Calculated properties

formula & system & functional & remark & Rice-Wang change in the work of separation per solute atom (negative if embrittling) (solute at its most stable site on either fracture surface) [eV] \\
\hline
Ga at the Σ13 (320)[001] symmetric tilt grain boundary in fcc Cu & one solute atom per 0.69 nm² & DFT (PBEsol) & only its sign in r2SCAN was checked against measurements & -0.29 \\